First-principles data

compound, space group, method, calculated Eg [eV]
CsRb(NO3)2, C2/c, r²SCAN, 3.72